Task: estimate the r2SCAN+rVV10 result for ThGaLiCl6 [P-31c].
Answer: mean Bader charge (Li) 0.92 e, mean Bader charge (Ga) 0.79 e, mean Bader charge (Th) 2.62 e and mean Bader charge (Cl) -0.72 e

Q: What does r2SCAN+U give for MnCaO2 [Pmmn]?
A: The mean Bader charge (Ca) is 1.52 e, the mean Bader charge (Mn) is 1.46 e and the mean Bader charge (O) is -1.49 e.

Q: What does r2SCAN give for Ir2CoNb [Amm2]?
A: The mean Bader charge (Nb) is 1.53 e, the mean Bader charge (Co) is 0.06 e and the mean Bader charge (Ir) is -0.79 e.

Q: What does r2SCAN give for Mg2Ga2Al3 [C2/m]?
A: The mean Bader charge (Mg) is 1.56 e, the mean Bader charge (Ga) is -1.82 e and the mean Bader charge (Al) is 0.17 e.

Q: What does r2SCAN give for Rh2PdSn [P4/mmm]?
A: The mean Bader charge (Rh) is -0.31 e, the mean Bader charge (Pd) is -0.27 e and the mean Bader charge (Sn) is 0.89 e.

Q: What does r2SCAN give for Ni2WTi3 [P4/mmm]?
A: The mean Bader charge (Ti) is 1.26 e, the mean Bader charge (W) is -1.29 e and the mean Bader charge (Ni) is -1.25 e.

Q: What does r2SCAN+rVV10 give for TlBa3Br7 [Cmcm]?
A: The mean Bader charge (Tl) is 0.70 e, the mean Bader charge (Ba) is 1.58 e and the mean Bader charge (Br) is -0.78 e.

Q: What does r2SCAN give for PrBS3 [Pna21]?
A: The mean Bader charge (Pr) is 2.02 e, the mean Bader charge (B) is 1.77 e and the mean Bader charge (S) is -1.26 e.

Q: What does r2SCAN give for MoAgTeO6 [P-31c]?
A: The mean Bader charge (Ag) is 0.83 e, the mean Bader charge (Mo) is 2.62 e, the mean Bader charge (Te) is 3.28 e and the mean Bader charge (O) is -1.12 e.

Task: estimate the r2SCAN result for SrCrO4 [I41/a].
Answer: mean Bader charge (Sr) 1.71 e, mean Bader charge (Cr) 2.21 e and mean Bader charge (O) -0.98 e

Q: What does r2SCAN give for CuNpPO [P4/nmm]?
A: The mean Bader charge (Np) is 2.12 e, the mean Bader charge (Cu) is 0.23 e, the mean Bader charge (P) is -1.08 e and the mean Bader charge (O) is -1.27 e.

Task: estimate the r2SCAN result for Ga3ZnON3 [P1].
Answer: mean Bader charge (Zn) 1.16 e, mean Bader charge (Ga) 1.69 e, mean Bader charge (O) -1.33 e and mean Bader charge (N) -1.63 e